Simulation summary

Sc4SiTe3 [#13], (010) face, top layer 2 Te, then 2 Sc
functional: r2SCAN
surface energy σ: 0.63 J/m2

Sr11In7 [Fm-3m], (100) surface, ending in In over 4 In
functional: r2SCAN
surface energy σ: 0.58 J/m2

SrAg2GeF8 [#10], (001) face, top layer a half-occupied layer of Ag, then F
functional: r2SCAN
surface energy σ: 0.46 J/m2

BaMg2F6 [#123], (100) face, top layer a half-occupied layer of BaF2, then Mg2F4
functional: r2SCAN
surface energy σ: 0.54 J/m2